Q: What does rev-vdW-DF2 give for the band of the bend of OH bonded to Hf (one mode per cell) at the reacting site after the step Hf-O-H* + Ti(OMe)4 → Hf-O-Ti(OMe)3* + MeOH (earlier: HfCl4 binds at O-H and loses Cl as HCl, then H2O replaces the grafted group's Cl with OH, releasing HCl (three times)) on OH-terminated α-cristobalite SiO2(101) with 4.9 single Si-OH groups per nm² (supercell cross-section 1.6 nm²) (remark: not checked against measurements; the product may have lower forms; less sure, as it couples to atoms that were held)?
A: The IR intensity per cell from the dynamic dipole normal to the surface is 67 km/mol.